Computed values

* ZrPd3Au4 [Immm]: r²SCAN absorption of a small sphere in water (400 to 700 nm) 12 μm²/μm³, absorption of a small sphere in water (700 to 1350 nm) 4.7 μm²/μm³
* BiGa2Mg4 [I-4m2]: r²SCAN absorption of a small sphere in water (400 to 700 nm) 12 μm²/μm³, absorption of a small sphere in water (700 to 1350 nm) 4.2 μm²/μm³
* MoYSi [Pnma]: r²SCAN absorption of a small sphere in water (400 to 700 nm) 13 μm²/μm³, absorption of a small sphere in water (700 to 1350 nm) 4.5 μm²/μm³
* Zr2SiAs3 [P-4m2]: r²SCAN absorption of a small sphere in water (400 to 700 nm) 9.8 μm²/μm³, absorption of a small sphere in water (700 to 1350 nm) 5.2 μm²/μm³